Computed values

* Sc-doped zinc-blende AlN (27.1% of cations replaced), stress-free, one quasi-random Al35Sc13N48 cell: DFT (PBEsol) a-axis lattice parameter 4.504 angstrom